Computed values

C15 CaAl2 (Fd-3m) by GGA-PBE => density of states within about 0.4 eV of the Fermi energy 0.492 states/eV per atom